Relaxed structures from a DFT study of these cases:
- HfCl4 adsorbed on a full inhibitor layer of FC6H4NH2 (bound by FC6H4NH2 + OH* → C6H5NF* + H2O; 3.3 per nm²) on amorphous HfO2 with 6.7 OH per nm²
- the reaction O-H* + HfCl4 → O-HfCl3* + HCl at a full inhibitor layer of FC6H4NH2 (bound by FC6H4NH2 + OH* → C6H5NF* + H2O; 3.3 per nm²) on amorphous HfO2 with 6.7 OH per nm²
- the reaction [C6H5FN]* + HfCl4 → Cl* + [C6H5FN]HfCl3 at a full inhibitor layer of FC6H4NH2 (bound by FC6H4NH2 + OH* → C6H5NF* + H2O; 3.3 per nm²) on amorphous HfO2 with 6.7 OH per nm²
- the reaction HfCl4 → HfCl3* + Cl* at a full inhibitor layer of FC6H4NH2 (bound by FC6H4NH2 + OH* → C6H5NF* + H2O; 3.3 per nm²) on amorphous HfO2 with 6.7 OH per nm²
- HfCl4 adsorbed on a full inhibitor layer of FC6H4NH2 (bound by FC6H4NH2 + OH* → C6H5NF* + H2O; 3.3 per nm²), less one molecule per cell, on amorphous HfO2 with 6.7 OH per nm²
- the reaction HfCl4 → HfCl3* + Cl* at a full inhibitor layer of FC6H4NH2 (bound by FC6H4NH2 + OH* → C6H5NF* + H2O; 3.3 per nm²), less one molecule per cell, on amorphous HfO2 with 6.7 OH per nm²
- the reaction [C6H5FN]* + HfCl4 → Cl* + [C6H5FN]HfCl3 at a full inhibitor layer of FC6H4NH2 (bound by FC6H4NH2 + OH* → C6H5NF* + H2O; 3.3 per nm²), less one molecule per cell, on amorphous HfO2 with 6.7 OH per nm²
- the reaction O-H* + HfCl4 → O-HfCl3* + HCl at a full inhibitor layer of FC6H4NH2 (bound by FC6H4NH2 + OH* → C6H5NF* + H2O; 3.3 per nm²), less one molecule per cell, on amorphous HfO2 with 6.7 OH per nm²

They can include metastable forms and reference structures, such as a clean host or a free molecule. Learned potentials proposed many of the starting structures, and made any amorphous part.

A slab (C24Cl4F4H30Hf29N4O59), relaxed in r2SCAN+rVV10 with the first 49 atoms held:
154
Lattice="11.0452 0 0 -0.3012 10.8186 0 0 0 32.5" pbc="T T F"
H 3.936 6.808 6
O 4.147 7.473 6.655
H 0.503 1.544 7.021
H 2.618 3.776 7.005
O 1.034 0.885 7.479
O 1.971 3.436 7.627
H 6.892 8.544 7.691
O 1.544 9.102 7.869
O 9.528 8.735 8.066
Hf 3.057 7.979 8.209
H 4.377 10.627 8.22
O 2.018 6.307 8.3
O 4.565 9.685 8.312
O 6.901 8.257 8.61
Hf -0.088 9.996 8.559
O 10.165 4.413 8.75
Hf 2.333 1.742 8.914
O 4.261 1.958 8.916
Hf 1.026 4.792 8.981
H 6.879 6.044 8.958
O 9.872 0.572 9.287
O 6.962 5.309 9.578
O 7.571 2.533 9.751
Hf 8.725 8.243 9.782
O 1.72 0.124 9.932
Hf 5.617 9.168 10.042
O 1.548 3.061 10.13
Hf 8.717 4.309 10.109
O 3.958 7.954 10.117
Hf 5.618 2.347 10.356
O 9.403 6.454 10.389
O 10.53 9.066 10.431
O 5.564 0.263 10.567
Hf 8.797 1.012 10.78
O 7.66 9.826 10.836
O 0.983 5.385 10.872
O 5.046 4.194 10.951
O 6.887 7.56 10.973
O 9.74 2.813 11.216
Hf 6.206 5.764 11.69
O 1.466 8.172 11.661
Hf 0.733 10.249 11.7
Hf -0.152 6.857 11.828
Hf 0.517 3.438 11.92
O 7.726 4.499 11.956
O 4.279 2.079 12.061
O 6.846 1.814 12.203
Hf 3.387 7.977 12.179
O 5.192 9.052 12.168
O 9.936 0.168 12.276
O 0.953 1.476 12.302
O 4.167 6.125 12.347
Hf 5.149 0.3 12.646
O 10.265 5.049 12.589
O 2.802 10.201 12.561
Hf 4.058 3.985 12.831
O 9.413 8.098 12.825
Hf 7.382 8.689 12.763
O 2.079 3.928 13.166
O 6.77 6.872 13.46
O 6.707 10.46 13.499
Hf 7.436 3.162 13.582
O 5.795 4.309 13.632
O 0.439 9.897 13.714
O 0.444 6.792 13.905
Hf 10.758 1.067 13.969
O -0.041 3.176 14.158
O 3.065 8.127 14.24
O 8.854 1.768 14.287
O 4.506 0.014 14.607
Hf 10.236 5.123 14.569
O 8.289 4.747 14.744
Hf 10.154 8.604 14.76
Hf 2.239 10.109 14.755
O 1.673 1.213 14.868
O 7.873 8.722 14.914
O 6.533 1.879 15.009
O 3.872 2.818 14.966
Hf 1.875 3.27 15.11
O 3.165 5.194 15.068
Hf 7.88 0.177 15.153
Hf 7.49 6.596 15.343
Hf 1.971 6.862 15.308
O 9.591 10.508 15.328
O 9.539 6.827 15.565
O 1.006 8.639 15.818
Hf 4.873 1.45 15.992
O 0.717 5.009 15.983
O 5.969 5.791 16.283
Hf 4.322 4.931 16.789
N 6.493 0.003 16.912
N 3.1 0.226 16.867
H 2.287 0.836 16.957
Cl -0.026 2.139 17.046
O 3.088 6.67 17.031
H 5.671 9.957 17.041
H 8.178 2.054 17.324
O 2.403 3.702 17.273
H 4.066 8.752 17.319
H 9.238 9.516 17.317
O 5.048 2.986 17.434
H 6.785 8.359 17.418
N 7.398 7.569 17.613
H 2.749 3.052 17.902
Cl 9.136 4.73 17.865
H 2.913 7.115 17.868
Hf 0.46 4.447 17.991
H 6.799 6.862 18.036
C 2.966 10.407 18.119
C 7.078 0.382 18.163
C 7.975 1.448 18.207
C 3.662 9.206 18.22
H 5.484 2.965 18.301
C 9.249 9.04 18.29
C 8.374 8.005 18.587
N 4.263 5.276 18.889
Cl 0.797 6.603 18.915
H 6.814 4.457 18.962
H -0.266 10.358 19.045
H 2.192 1.081 19.249
H 3.358 5.618 19.198
C 2.748 0.148 19.294
C 10.108 9.536 19.26
H 5.822 9.671 19.329
C 6.512 10.499 19.343
C 8.63 1.762 19.392
H 9.355 2.559 19.437
C 3.816 8.556 19.444
H 4.359 7.618 19.52
C 6.307 4.45 19.922
C 8.374 7.441 19.857
C 4.969 4.868 20.008
Cl 0.979 3.378 20.061
H 7.685 6.637 20.096
C 7.429 0.015 20.536
C 8.346 1.047 20.536
C 10.082 8.964 20.518
C 2.6 10.341 20.521
C 3.277 9.135 20.575
C 9.239 7.915 20.833
H 8.075 3.83 21.002
C 7.032 4.111 21.062
C 4.376 4.902 21.286
H 3.342 5.219 21.378
H 6.921 10.285 21.446
H 2.186 10.771 21.423
F -0.144 9.444 21.471
F 8.979 1.369 21.676
H 9.254 7.488 21.827
F 3.423 8.513 21.758
C 6.411 4.162 22.292
C 5.087 4.553 22.42
F 7.109 3.836 23.399
H 4.629 4.587 23.4

A slab (C24Cl3F4H29Hf29N4O59), relaxed in r2SCAN+rVV10 with the first 49 atoms held:
152
Lattice="11.0452 0 0 -0.3012 10.8186 0 0 0 32.5" pbc="T T F"
H 3.936 6.808 6
O 4.147 7.473 6.655
H 0.503 1.544 7.021
H 2.618 3.776 7.005
O 1.034 0.885 7.479
O 1.971 3.436 7.627
H 6.892 8.544 7.691
O 1.544 9.102 7.869
O 9.528 8.735 8.066
Hf 3.057 7.979 8.209
H 4.377 10.627 8.22
O 2.018 6.307 8.3
O 4.565 9.685 8.312
O 6.901 8.257 8.61
Hf -0.088 9.996 8.559
O 10.165 4.413 8.75
Hf 2.333 1.742 8.914
O 4.261 1.958 8.916
Hf 1.026 4.792 8.981
H 6.879 6.044 8.958
O 9.872 0.572 9.287
O 6.962 5.309 9.578
O 7.571 2.533 9.751
Hf 8.725 8.243 9.782
O 1.72 0.124 9.932
Hf 5.617 9.168 10.042
O 1.548 3.061 10.13
Hf 8.717 4.309 10.109
O 3.958 7.954 10.117
Hf 5.618 2.347 10.356
O 9.403 6.454 10.389
O 10.53 9.066 10.431
O 5.564 0.263 10.567
Hf 8.797 1.012 10.78
O 7.66 9.826 10.836
O 0.983 5.385 10.872
O 5.046 4.194 10.951
O 6.887 7.56 10.973
O 9.74 2.813 11.216
Hf 6.206 5.764 11.69
O 1.466 8.172 11.661
Hf 0.733 10.249 11.7
Hf -0.152 6.857 11.828
Hf 0.517 3.438 11.92
O 7.726 4.499 11.956
O 4.279 2.079 12.061
O 6.846 1.814 12.203
Hf 3.387 7.977 12.179
O 5.192 9.052 12.168
O 9.964 0.172 12.254
O 4.181 6.137 12.337
O 0.99 1.488 12.352
Hf 5.16 0.308 12.642
O 10.275 5.045 12.62
O 2.79 10.195 12.563
Hf 4.068 3.994 12.846
O 9.418 8.107 12.827
Hf 7.383 8.686 12.759
O 2.069 3.977 13.114
O 6.782 6.868 13.456
O 6.722 10.46 13.479
Hf 7.443 3.166 13.578
O 5.816 4.325 13.627
O 0.445 9.908 13.724
O 0.443 6.805 13.919
Hf 10.751 1.057 13.974
O -0.061 3.156 14.202
O 8.852 1.758 14.304
O 3.08 8.128 14.265
Hf 10.229 5.131 14.609
O 4.202 10.793 14.586
O 3.853 2.76 14.804
O 8.268 4.734 14.819
Hf 10.166 8.593 14.763
Hf 2.239 10.053 14.762
O 6.508 1.858 14.948
O 7.857 8.723 14.922
Hf 1.882 3.271 15.021
O 3.264 5.212 14.965
O 1.54 1.228 15.066
Hf 7.874 0.155 15.155
Hf 7.456 6.607 15.349
Hf 1.982 6.801 15.325
O 9.593 10.503 15.338
O 9.519 6.835 15.566
O 1.01 8.611 15.817
Hf 4.849 1.444 15.921
O 0.784 4.984 15.885
O 5.85 5.937 16.269
N 3.155 0.114 16.845
Hf 4.274 4.934 16.771
N 6.484 0.091 16.899
H 8.473 1.938 16.927
H 2.336 0.687 17.038
H 4.157 8.592 16.993
O 2.398 3.502 17.11
O 2.584 6.225 17.206
H 9.321 9.341 17.228
H 5.671 10.068 17.159
O 5.07 3.017 17.316
H 6.699 8.198 17.552
N 7.422 7.487 17.67
H 2.633 2.846 17.782
C 8.291 1.425 17.875
Cl 9.765 4.83 17.924
C 7.227 0.53 18.038
C 3.885 9.013 17.961
C 3.161 10.206 18.022
Hf 1.136 5.035 18.074
H 6.924 6.711 18.103
H 5.533 2.994 18.17
C 9.322 8.945 18.235
H 6.902 4.484 18.593
C 8.394 7.99 18.62
H 9.972 2.385 18.836
C 9.128 1.721 18.945
N 4.319 5.222 18.865
H -0.085 10.201 18.865
H 4.803 7.415 19.08
C 4.245 8.339 19.122
C 10.224 9.462 19.153
C 6.956 0.033 19.316
H 3.567 5.764 19.277
C 2.773 10.682 19.281
H 2.502 0.783 19.354
H 5.814 10.187 19.461
C 6.508 4.432 19.606
Cl 1.325 3.263 19.721
Cl 1.122 6.63 19.815
C 5.179 4.807 19.875
C 8.361 7.55 19.939
C 8.852 1.179 20.183
H 7.634 6.806 20.245
C 3.84 8.838 20.343
C 7.756 0.364 20.396
H 8.419 3.857 20.432
C 3.097 9.999 20.444
C 10.171 9.01 20.457
C 7.382 4.086 20.636
C 9.256 8.059 20.868
F 9.659 1.472 21.214
C 4.755 4.803 21.218
F 0.002 9.501 21.35
H 3.736 5.096 21.444
H 2.774 10.359 21.412
H 7.248 10.798 21.387
F 4.175 8.167 21.461
C 6.919 4.091 21.934
H 9.256 7.718 21.896
C 5.614 4.448 22.241
F 7.758 3.757 22.934
H 5.289 4.451 23.273

A slab (C24Cl4F4H30Hf29N4O59), relaxed in r2SCAN+rVV10 with the first 49 atoms held:
154
Lattice="11.0452 0 0 -0.3012 10.8186 0 0 0 32.5" pbc="T T F"
H 3.936 6.808 6
O 4.147 7.473 6.655
H 0.503 1.544 7.021
H 2.618 3.776 7.005
O 1.034 0.885 7.479
O 1.971 3.436 7.627
H 6.892 8.544 7.691
O 1.544 9.102 7.869
O 9.528 8.735 8.066
Hf 3.057 7.979 8.209
H 4.377 10.627 8.22
O 2.018 6.307 8.3
O 4.565 9.685 8.312
O 6.901 8.257 8.61
Hf -0.088 9.996 8.559
O 10.165 4.413 8.75
Hf 2.333 1.742 8.914
O 4.261 1.958 8.916
Hf 1.026 4.792 8.981
H 6.879 6.044 8.958
O 9.872 0.572 9.287
O 6.962 5.309 9.578
O 7.571 2.533 9.751
Hf 8.725 8.243 9.782
O 1.72 0.124 9.932
Hf 5.617 9.168 10.042
O 1.548 3.061 10.13
Hf 8.717 4.309 10.109
O 3.958 7.954 10.117
Hf 5.618 2.347 10.356
O 9.403 6.454 10.389
O 10.53 9.066 10.431
O 5.564 0.263 10.567
Hf 8.797 1.012 10.78
O 7.66 9.826 10.836
O 0.983 5.385 10.872
O 5.046 4.194 10.951
O 6.887 7.56 10.973
O 9.74 2.813 11.216
Hf 6.206 5.764 11.69
O 1.466 8.172 11.661
Hf 0.733 10.249 11.7
Hf -0.152 6.857 11.828
Hf 0.517 3.438 11.92
O 7.726 4.499 11.956
O 4.279 2.079 12.061
O 6.846 1.814 12.203
Hf 3.387 7.977 12.179
O 5.192 9.052 12.168
O 9.929 0.181 12.271
O 0.963 1.48 12.292
O 4.164 6.118 12.335
O 2.799 10.194 12.53
Hf 5.162 0.296 12.638
O 10.268 5.051 12.569
Hf 4.036 3.984 12.772
O 9.395 8.098 12.807
Hf 7.372 8.679 12.768
O 2.095 3.985 13.281
O 6.759 6.858 13.47
O 6.704 10.456 13.497
Hf 7.41 3.155 13.6
O 5.739 4.281 13.637
O 0.411 9.896 13.692
O 0.431 6.808 13.902
Hf 10.737 1.069 13.958
O -0.068 3.15 14.091
O 8.821 1.763 14.292
O 2.99 8.13 14.25
Hf 10.237 5.096 14.549
O 4.182 10.817 14.571
O 8.294 4.722 14.723
Hf 10.126 8.618 14.742
Hf 2.217 10.057 14.719
O 1.673 1.196 14.849
O 7.866 8.729 14.912
O 6.475 1.86 14.993
Hf 7.87 0.168 15.16
O 3.873 2.937 15.17
Hf 1.803 3.189 15.2
O 9.58 10.523 15.319
O 3.327 5.54 15.361
Hf 7.512 6.578 15.354
Hf 1.839 6.862 15.391
O 9.539 6.821 15.536
O 0.941 8.692 15.812
O 0.741 4.973 15.868
Hf 4.845 1.35 16.006
O 6.164 5.546 16.304
Hf 4.507 4.624 16.634
N 3.075 0.084 16.817
N 6.482 0.007 16.916
H 2.271 0.695 16.967
Cl 0.032 2.291 16.967
H 3.987 8.509 17.149
H 5.713 9.941 17.099
H 8.326 1.964 17.181
O 2.454 3.764 17.247
H 9.196 9.367 17.156
O 5.063 2.731 17.542
O 1.734 6.556 17.476
N 7.328 7.48 17.635
H 6.516 8.097 17.579
H 2.639 3.104 17.935
Cl 9.352 4.923 17.89
C 2.989 10.212 18.032
C 7.072 0.466 18.14
C 8.046 1.463 18.109
Hf 0.695 4.8 18.094
H 6.948 6.631 18.053
H 1.687 7.279 18.117
C 3.659 8.986 18.075
C 9.175 9.023 18.18
H 5.524 2.746 18.394
N 4.31 5.321 18.592
C 8.264 8.062 18.584
H 6.861 4.475 18.696
H 10.731 10.388 18.79
H 3.387 5.639 18.862
C 10.032 9.619 19.095
H 2.306 0.889 19.228
C 2.545 10.766 19.24
C 8.687 1.854 19.278
H 9.474 2.592 19.265
H 4.453 7.422 19.328
C 3.911 8.355 19.293
H 5.638 9.974 19.41
C 6.403 10.737 19.37
C 6.385 4.615 19.662
C 5.054 5.059 19.736
Cl 1.26 3.201 19.848
C 8.206 7.686 19.921
Cl 0.595 6.294 20.005
H 7.494 6.935 20.244
C 9.958 9.223 20.416
C 7.314 0.327 20.545
C 8.311 1.282 20.476
C 3.461 8.939 20.46
C 2.767 10.137 20.453
H 8.178 4.107 20.757
C 7.14 4.405 20.814
C 9.061 8.264 20.848
C 4.495 5.252 21.014
H 3.462 5.576 21.096
F -0.263 9.791 21.313
H 2.406 10.565 21.379
H 6.732 10.719 21.499
F 8.926 1.67 21.603
F 3.711 8.335 21.633
H 9.04 7.971 21.89
C 6.556 4.621 22.045
C 5.238 5.038 22.161
H 4.809 5.194 23.142
F 7.282 4.427 23.163

A slab (C24F4H30Hf28N4O59), relaxed in r2SCAN+rVV10 with the first 49 atoms held:
149
Lattice="11.0452 0 0 -0.3012 10.8186 0 0 0 30" pbc="T T F"
H 3.936 6.808 6
O 4.147 7.473 6.655
H 0.503 1.544 7.021
H 2.618 3.776 7.005
O 1.034 0.885 7.479
O 1.971 3.436 7.627
H 6.892 8.544 7.691
O 1.544 9.102 7.87
O 9.528 8.735 8.066
Hf 3.057 7.979 8.209
H 4.377 10.627 8.22
O 2.018 6.307 8.3
O 4.565 9.685 8.312
O 6.901 8.257 8.61
Hf -0.088 9.996 8.559
O 10.165 4.413 8.75
Hf 2.333 1.742 8.914
O 4.261 1.958 8.916
Hf 1.026 4.792 8.981
H 6.879 6.044 8.958
O 9.872 0.572 9.287
O 6.962 5.309 9.578
O 7.571 2.533 9.751
Hf 8.725 8.243 9.782
O 1.72 0.124 9.932
Hf 5.617 9.168 10.042
O 1.548 3.061 10.13
Hf 8.717 4.309 10.109
O 3.958 7.954 10.117
Hf 5.618 2.347 10.356
O 9.403 6.454 10.389
O 10.53 9.066 10.431
O 5.564 0.263 10.567
Hf 8.797 1.012 10.78
O 7.66 9.826 10.836
O 0.983 5.385 10.872
O 5.046 4.194 10.951
O 6.887 7.56 10.973
O 9.74 2.813 11.216
Hf 6.206 5.764 11.69
O 1.466 8.172 11.661
Hf 0.733 10.249 11.7
Hf -0.152 6.857 11.828
Hf 0.517 3.438 11.92
O 7.726 4.499 11.956
O 4.279 2.079 12.061
O 6.846 1.814 12.203
Hf 3.387 7.977 12.179
O 5.192 9.052 12.168
O 9.981 0.175 12.246
O 4.183 6.136 12.344
O 1 1.492 12.357
O 10.268 5.041 12.587
O 2.793 10.204 12.585
Hf 5.161 0.31 12.659
Hf 4.056 3.979 12.839
O 9.393 8.119 12.822
Hf 7.374 8.683 12.757
O 2.065 4.025 13.14
O 6.782 6.855 13.453
O 6.726 10.454 13.474
Hf 7.436 3.169 13.558
O 5.812 4.34 13.624
O 0.436 9.904 13.729
O 0.397 6.855 13.897
Hf 10.77 1.061 13.981
O -0.067 3.147 14.197
O 8.843 1.746 14.259
O 3.011 8.108 14.251
Hf 10.247 5.138 14.569
O 4.208 10.801 14.613
O 3.848 2.794 14.781
Hf 10.14 8.595 14.757
Hf 2.236 10.065 14.767
O 6.464 1.831 14.877
O 8.279 4.681 14.88
O 7.837 8.712 14.95
Hf 7.876 0.185 15.142
O 1.544 1.222 15.083
Hf 1.866 3.328 15.094
O 3.248 5.249 15.098
Hf 7.44 6.566 15.331
Hf 1.908 6.793 15.353
O 9.578 10.506 15.363
O 9.497 6.811 15.553
O 0.763 5.015 15.808
O 0.984 8.623 15.837
Hf 4.82 1.518 15.919
O 5.899 5.951 16.385
H 7.865 2.694 16.532
N 3.22 0.128 16.878
Hf 4.272 4.963 16.85
H 4.383 8.72 16.98
N 6.665 0.346 17.052
H 2.464 0.764 17.127
O 2.594 3.385 17.074
O 5.271 3.114 17.227
O 2.868 6.584 17.197
C 8.321 2.127 17.333
H 9.977 3.505 17.527
H 6.013 10.353 17.558
N 7.761 7.406 17.686
H 7.396 8.354 17.666
C 7.716 0.942 17.794
H 1.995 3.591 17.798
H 9.587 9.365 17.756
C 9.499 2.605 17.902
H 2.868 7.141 17.981
C 4.164 9.148 17.955
C 3.372 10.301 18.039
H 5.735 3.043 18.075
H 7.079 6.822 18.16
C 9.9 8.448 18.246
C 9.041 7.359 18.315
H 6.842 4.513 18.696
H 0.82 9.206 18.725
C 0.129 8.375 18.793
C 8.272 0.328 18.931
C 9.466 6.181 18.923
C 10.047 1.923 18.967
N 4.29 5.201 18.983
H 8.799 5.331 18.98
H 5.209 7.597 19.047
C 4.659 8.529 19.103
C 3.088 10.811 19.318
H 2.783 0.89 19.404
H 3.439 5.555 19.406
C 0.519 7.197 19.393
H 7.49 10.268 19.352
C 9.429 0.814 19.52
F 0.16 2.375 19.511
C 10.738 6.092 19.471
C 6.426 4.278 19.673
F 1.772 7.114 19.916
C 5.091 4.64 19.951
H 0.035 5.185 19.954
C 4.359 9.068 20.339
H 9.86 0.33 20.388
H 8.249 3.37 20.397
C 3.579 10.205 20.465
C 7.231 3.659 20.626
C 4.627 4.4 21.261
F 4.822 8.458 21.448
H 3.36 10.6 21.45
H 3.614 4.692 21.519
C 6.718 3.424 21.884
C 5.427 3.799 22.218
F 7.494 2.822 22.814
H 5.06 3.622 23.221

A slab (C24Cl4F4H30Hf29N4O59), relaxed in r2SCAN+rVV10 with the first 49 atoms held:
154
Lattice="11.0452 0 0 -0.3012 10.8186 0 0 0 32.5" pbc="T T F"
H 3.936 6.808 6
O 4.147 7.473 6.655
H 0.503 1.544 7.021
H 2.618 3.776 7.005
O 1.034 0.885 7.479
O 1.971 3.436 7.627
H 6.892 8.544 7.691
O 1.544 9.102 7.869
O 9.528 8.735 8.066
Hf 3.057 7.979 8.209
H 4.377 10.627 8.22
O 2.018 6.307 8.3
O 4.565 9.685 8.312
O 6.901 8.257 8.61
Hf -0.088 9.996 8.559
O 10.165 4.413 8.75
Hf 2.333 1.742 8.914
O 4.261 1.958 8.916
Hf 1.026 4.792 8.981
H 6.879 6.044 8.958
O 9.872 0.572 9.287
O 6.962 5.309 9.578
O 7.571 2.533 9.751
Hf 8.725 8.243 9.782
O 1.72 0.124 9.932
Hf 5.617 9.168 10.042
O 1.548 3.061 10.13
Hf 8.717 4.309 10.109
O 3.958 7.954 10.117
Hf 5.618 2.347 10.356
O 9.403 6.454 10.389
O 10.53 9.066 10.431
O 5.564 0.263 10.567
Hf 8.797 1.012 10.78
O 7.66 9.826 10.836
O 0.983 5.385 10.872
O 5.046 4.194 10.951
O 6.887 7.56 10.973
O 9.74 2.813 11.216
Hf 6.206 5.764 11.69
O 1.466 8.172 11.661
Hf 0.733 10.249 11.7
Hf -0.152 6.857 11.828
Hf 0.517 3.438 11.92
O 7.726 4.499 11.956
O 4.279 2.079 12.061
O 6.846 1.814 12.203
Hf 3.387 7.977 12.179
O 5.192 9.052 12.168
O 9.971 0.181 12.257
O 1.004 1.496 12.361
O 4.175 6.147 12.354
O 10.255 5.047 12.574
O 2.798 10.186 12.585
Hf 5.136 0.316 12.665
Hf 4.049 3.962 12.815
O 9.402 8.127 12.806
Hf 7.367 8.691 12.757
O 2.053 4.115 13.161
O 6.788 6.864 13.447
O 6.688 10.467 13.492
Hf 7.401 3.17 13.592
O 5.796 4.359 13.598
O 0.445 9.924 13.737
O 0.435 6.831 13.887
Hf 10.737 1.074 13.989
O -0.069 3.16 14.159
O 8.817 1.766 14.327
O 3.018 8.101 14.277
Hf 10.258 5.131 14.549
O 4.448 0.094 14.622
O 3.807 2.75 14.589
Hf 10.136 8.613 14.729
Hf 2.255 10.022 14.746
O 8.288 4.692 14.884
O 7.837 8.717 14.914
O 6.449 1.898 15.003
O 1.476 1.276 15.093
Hf 1.889 3.332 15.063
Hf 7.812 0.187 15.16
O 3.292 5.226 15.307
Hf 7.453 6.583 15.334
Hf 1.896 6.787 15.389
O 9.546 10.505 15.363
O 9.529 6.828 15.51
O 0.782 4.985 15.817
O 0.964 8.594 15.835
Hf 4.69 1.629 15.975
O 5.894 5.942 16.327
H 2.322 0.819 16.624
N 6.401 0.073 16.905
N 3.073 0.163 16.857
H 8.177 2.063 16.944
H 6.397 3.51 16.917
O 2.968 3.133 16.957
Hf 4.284 5.11 17.028
O 5.469 3.328 17.105
H 5.611 10.021 17.098
H 9.534 5.426 17.344
O 2.771 6.667 17.306
H 8.381 8.442 17.253
N 7.909 7.577 17.513
H 0.589 0.291 17.79
H 2.639 2.84 17.819
C 8.105 1.504 17.879
H 7.013 7.856 17.91
C 7.175 0.457 18.021
H 2.718 7.361 17.979
C 2.288 10.341 18.017
C 9.479 5.85 18.334
C 0.944 10.493 18.399
H 4.136 9.394 18.539
C 8.67 6.949 18.584
H 9.62 2.71 18.828
C 3.092 9.511 18.797
C 8.919 1.893 18.934
Cl 5.226 7.019 18.955
H 10.912 4.471 19.149
C 10.256 5.308 19.348
C 6.789 10.643 19.27
N 3.768 4.637 19.353
H 2.928 5.223 19.376
H 6.083 9.831 19.414
H 5.346 2.476 19.538
C 0.428 9.849 19.512
H 10.439 9.98 19.809
C 3.411 3.36 19.889
C 8.606 7.47 19.874
C 2.589 8.857 19.919
C 4.376 2.352 20.003
H 7.959 8.313 20.078
C 8.79 1.254 20.15
C 7.882 0.226 20.337
C 1.262 9.036 20.259
H 1.412 3.941 20.418
C 2.149 3.149 20.455
C 10.177 5.85 20.616
H 3.233 8.277 20.568
C 4.119 1.222 20.771
H 4.875 0.461 20.916
Cl 7.051 4.208 20.897
Hf 5.134 5.509 20.908
C 9.349 6.918 20.904
F 9.556 1.651 21.183
C 1.877 2.016 21.203
H 7.495 10.568 21.307
C 2.889 1.091 21.386
F 0.792 8.444 21.372
F -0.123 5.316 21.598
H 0.918 1.877 21.683
H 9.297 7.307 21.912
Cl 5.844 7.472 22.049
F 2.67 0.041 22.194
Cl 3.66 4.972 22.629

A slab (C18ClF3H25Hf28N3O59), relaxed in r2SCAN+rVV10 with the first 49 atoms held:
137
Lattice="11.0452 0 0 -0.3012 10.8186 0 0 0 32.5" pbc="T T F"
H 3.936 6.808 6
O 4.147 7.473 6.655
H 0.503 1.544 7.021
H 2.618 3.776 7.005
O 1.034 0.885 7.479
O 1.971 3.436 7.627
H 6.892 8.544 7.691
O 1.544 9.102 7.869
O 9.528 8.735 8.066
Hf 3.057 7.979 8.209
H 4.377 10.627 8.22
O 2.018 6.307 8.3
O 4.565 9.685 8.312
O 6.901 8.257 8.61
Hf -0.088 9.996 8.559
O 10.165 4.413 8.75
Hf 2.333 1.742 8.914
O 4.261 1.958 8.916
Hf 1.026 4.792 8.981
H 6.879 6.044 8.958
O 9.872 0.572 9.287
O 6.962 5.309 9.578
O 7.571 2.533 9.751
Hf 8.725 8.243 9.782
O 1.72 0.124 9.932
Hf 5.617 9.168 10.042
O 1.548 3.061 10.13
Hf 8.717 4.309 10.109
O 3.958 7.954 10.117
Hf 5.618 2.347 10.356
O 9.403 6.454 10.389
O 10.53 9.066 10.431
O 5.564 0.263 10.567
Hf 8.797 1.012 10.78
O 7.66 9.826 10.836
O 0.983 5.385 10.872
O 5.046 4.194 10.951
O 6.887 7.56 10.973
O 9.74 2.813 11.216
Hf 6.206 5.764 11.69
O 1.466 8.172 11.661
Hf 0.733 10.249 11.7
Hf -0.152 6.857 11.828
Hf 0.517 3.438 11.92
O 7.726 4.499 11.956
O 4.279 2.079 12.061
O 6.846 1.814 12.203
Hf 3.387 7.977 12.179
O 5.192 9.052 12.168
O 9.982 0.179 12.249
O 4.181 6.147 12.342
O 1.008 1.496 12.367
O 10.269 5.044 12.606
O 2.794 10.198 12.597
Hf 5.154 0.321 12.671
Hf 7.378 8.689 12.75
Hf 4.048 3.973 12.819
O 9.404 8.119 12.828
O 2.048 4.075 13.143
O 6.793 6.861 13.448
O 6.717 10.455 13.47
Hf 7.413 3.175 13.57
O 5.801 4.364 13.607
O 0.44 9.907 13.738
O 0.411 6.839 13.915
Hf 10.759 1.059 13.989
O -0.059 3.142 14.196
O 8.834 1.764 14.282
O 3.019 8.1 14.266
O 4.495 0.034 14.629
O 3.81 2.737 14.579
Hf 10.257 5.13 14.591
Hf 10.142 8.604 14.768
Hf 2.25 10.058 14.768
O 6.436 1.849 14.881
O 8.274 4.694 14.897
O 7.839 8.715 14.932
Hf 7.837 0.2 15.138
O 1.531 1.22 15.108
Hf 1.887 3.313 15.053
O 3.284 5.22 15.147
Hf 7.453 6.613 15.326
Hf 1.911 6.797 15.371
O 9.556 10.511 15.355
O 9.508 6.817 15.573
O 0.804 4.972 15.823
O 0.984 8.608 15.845
Hf 4.724 1.621 15.922
O 5.875 6.082 16.389
H 8.259 2.378 16.518
N 3.211 0.11 16.884
O 2.998 3.132 16.942
H 6.484 3.439 16.923
Hf 4.313 5.043 16.859
N 6.603 0.305 16.997
O 5.531 3.309 16.957
H 2.405 0.692 17.099
H 4.361 8.689 17.101
O 2.875 6.609 17.219
H 5.848 10.327 17.44
C 8.333 1.951 17.515
H 7.281 8.5 17.6
N 7.66 7.559 17.653
H 2.67 3.031 17.843
C 7.488 0.903 17.923
H 9.387 9.595 17.85
H 9.943 3.291 18.047
H 2.727 6.973 18.099
H 6.975 6.974 18.12
C 4.125 9.155 18.054
C 3.333 10.311 18.075
C 8.923 7.543 18.309
C 9.741 8.666 18.286
C 9.29 2.488 18.372
C -0.018 8.599 18.806
H 0.651 9.449 18.774
H 8.723 5.488 18.911
C 9.375 6.356 18.88
C 7.613 0.441 19.244
H 5.13 7.64 19.233
C 4.575 8.569 19.234
C 3.309 0.037 19.328
Cl 4.295 5.005 19.324
C 0.414 7.405 19.342
H 2.693 0.931 19.375
C 10.658 6.279 19.403
H 6.656 10.468 19.592
C 9.386 1.992 19.655
F 1.684 7.327 19.812
H -0.01 5.368 19.851
C 8.551 0.982 20.108
C 4.237 9.145 20.444
F 10.312 2.509 20.491
C 3.453 10.283 20.51
H 8.642 0.627 21.127
H 3.198 10.707 21.472
F 4.668 8.575 21.584
